Compound & Space group & Case & Theory & Result \\
\hline
SnGeSe2 & Cmc21 & +2.4% biaxial strain in the (100) plane & rev-vdW-DF2 & longest distance from Se to its first shell of neighbours 3.492 Å \\
Na2H4NiSe2O10 & P-1 & biaxially strained by +2% in the (100) plane & DFT-PBE & longest distance from Se to its first shell of neighbours 1.703 Å; strain normal to the (100) plane -1.453 % \\